First-principles data

We ran DFT (r2SCAN) on ordered Sn₀.₅Si₀.₅O₂ [Cc] (-1.2% uniaxial strain along [010]) and found that its first-shell Si bond distance (max.) is 1.639 Å and its average Poisson strain is 0.092 %.
We ran DFT (PBE) on ordered Ge₀.₅Si₂.₅N₄ [Pm] (-1.5% biaxial strain in the (001) plane) and found that its first-shell Si bond distance (max.) is 1.764 Å and its perpendicular strain ε_⊥ along the (001) normal is 1.072 %.